We ran PBE0-D3(BJ)//ωB97X-D3(BJ) on the gas-phase dissociative electron attachment e⁻ + AlCl2(OMe) → AlCl2 + OCH3⁻ (remark: not checked against measurements) and found that its thermochemical threshold energy at 0 K is 3.15 eV.
We ran scalar-relativistic CCSD(T) on a free pair of neutral silver and cadmium atoms (lowest electronic state found, relative to the separated-atom limit) (remark: not checked against measurements) and found that its interaction energy (0.9 Å apart) is 394.6 eV, its interaction energy (1 Å apart) is 255.4 eV, its interaction energy (1.1 Å apart) is 167.2 eV, its interaction energy (1.2 Å apart) is 111.4 eV, its interaction energy (1.4 Å apart) is 47.99 eV and its interaction energy (1.5 Å apart) is 30.92 eV.
When Ru(C2H5)Cp(CO)2 adsorbed on Ru(10-15) precovered with 5.9 O per nm² (in-plane cell area 1.69 nm²) is calculated with r2SCAN+rVV10//rev-vdW-DF2 (remark: the same calculation in rev-vdW-DF2 missed its lab check on clean surfaces; the layer rearranges into a higher form than its reference, and a lower one may exist; the search may have missed a lower arrangement of the layer), the adsorption energy (negative if bound) is -2.99 eV and the change in adsorption energy from the clean surface (positive if weaker) is 1.02 eV.
When the band of the symmetric C-H stretch of CH3 bonded to N (mixed with the C-H stretch of CH2 bonded to C and N; 3 modes per cell) at the reacting site after the step O-H* + Hf(NEtMe)4 → O-Hf(NEtMe)3* + HNEtMe on (2×1)-reconstructed Ge(100) surface with each dimer capped by one OH and one H and all OH on the same side of the row (in-plane cell area of 1.3 nm²) is calculated with r2SCAN+rVV10 (remark: the product may have lower forms), the harmonic wavenumber (intensity-weighted mean) is 2932 cm-1, the anharmonic wavenumber (Morse estimate) is 2798 cm-1 and the harmonic wavenumber with D in place of H is 2111 cm-1.
When the band of the antisymmetric Si-Cl stretch of Cl bonded to Si (one mode per cell) at the reacting site after the step SiH2Cl2(g) → SiHCl2* + H* (at the two atoms of one dimer (bare Ge and bare Ge)) on bare Si(001)-2×1 (in-plane cell area of 2.4 nm²) is calculated with GGA-PBEsol (remark: the product may have lower forms), the mean length of the stretching bonds is 2.055 Å.
When PO(ads) on CoSi2(111) with Si termination is calculated with rev-vdW-DF2 (remark: this method missed its lab check), the formation energy (against H2O(g), PH3(g) and H2(g)) is -1.23 eV.
We ran ωB97M-V//ωB97X-D3(BJ) on gaseous Zn(OH) (name: hydroxozinc) and found that its Zn 4s share of the orbital emptied by vertical ionization is 68 %, its O 2p share of the orbital emptied by vertical ionization is 18 %, its share of the orbital emptied by vertical ionization that lies outside the free atoms' occupied shells is 11 % and its root-mean-square radius of the orbital emptied by vertical ionization is 1.7 Å.
When the dissociation of adsorbed AlH2F into adsorbed AlHF and H on the Al/Rh-terminated RhAl(110) surface is calculated with optB88-vdW//rev-vdW-DF2 (remark: this method puts whole depositions too far uphill; a bond is so stretched that an adsorbate may be little more than its pieces), the reaction energy (each species adsorbed separately) is -0.16 eV.
When gaseous TaO(OMe)2⁻ (singlet, anion of: dimethoxooxotantalum) is calculated with ωB97X-D3(BJ), the zero-point energy is 2.308 eV.
We ran GGA-PBEsol on zinc-blende GeSi (assuming an ordered atomic arrangement) and found that its distance from Si to Ge (the 4 nearest Ge) is 2.41 Å and its stretching force constant between Si and Ge (the 4 nearest Ge) is 7.2 eV/Å².
We ran r2SCAN+rVV10 on (0001)-oriented wurtzite GaN between shorted (111)-oriented rhodium electrodes (single-domain slab with 8 cation planes, fcc rhodium strained to fit it, atomically abrupt interfaces, plane 1 at the tail end of the polarization vector) (remark: not checked against measurements) and found that its density of states at the Fermi level in cation plane 1 is 0.045 per eV per cation, its density of states at the Fermi level in cation plane 2 is 0.0046 per eV per cation, its density of states at the Fermi level in cation plane 3 is 0.00077 per eV per cation, its density of states at the Fermi level in cation plane 4 is 0.00027 per eV per cation, its density of states at the Fermi level in cation plane 5 is 0.00070 per eV per cation and its density of states at the Fermi level in cation plane 6 is 0.0035 per eV per cation.
We ran r²SCAN on L12 Al3Li (crystal structure from r2SCAN) and found that its product ρλ of resistivity and mean free path (constant mean free path) is 8.17 ×10⁻¹⁶ Ω m².
When C segregant at the O-terminated Ir(111)/SiO2(0001) coincidence interface (SiO2 as α-quartz) (areal solute density 1/0.83 nm⁻², commensurate 13:4 surface cells, θ = 13.9°, ε(SiO2) = -0.4%, -0.4%) is calculated with RPBE (remark: not checked against measurements; an idealized interface, with no sites tried inside the SiO2; the partner has distorted; a lower, rearranged form isn't counted), the segregation energy from an interstitial site in bulk Ir (negative if bound) (most stable site) is -2.19 eV.
We ran PBE0-D3(BJ)//ωB97M-V on the gas-phase reaction AlMeCl2 + H2O → AlMeCl(OH) + HCl (remark: not checked against measurements; the saddle lies below the separated products; the reactants first form a complex; the barrier from the reactants' complex may be much higher) and found that its activation enthalpy at 298 K (one step, from separated reactants) is -14.6 kJ/mol.
When Si on Hf's site next to interstitial H in monoclinic HfO2 (space group P21/c) (charge +1) is calculated with r²SCAN (remark: such values missed their lab check), the initial-state O 1s binding-energy shift from the perfect crystal (one atom 1.2 Å from the defect's centre) is 0.83 eV, the initial-state O 1s binding-energy shift from the perfect crystal (one atom 1.9 Å from the defect's centre) is 0.91 eV, the initial-state O 1s binding-energy shift from the perfect crystal (mean over 2 atoms 2.2 Å from the defect's centre) is 0.81 eV, the initial-state O 1s binding-energy shift from the perfect crystal (one atom 2.5 Å from the defect's centre) is -0.35 eV, the initial-state O 1s binding-energy shift from the perfect crystal (one atom 2.6 Å from the defect's centre) is 0.90 eV and the initial-state O 1s binding-energy shift from the perfect crystal (one atom 2.7 Å from the defect's centre) is -0.43 eV.
When the formation of the CHF2⁺/CF3O⁻ ion pair in electron collisions with free CF3OCHF2 molecules (parent molecule: difluoromethyl trifluoromethyl ether) is calculated with ωB97M-V//ωB97X-D3(BJ) (remark: not checked against measurements), the thermochemical threshold energy at 0 K is 8.66 eV.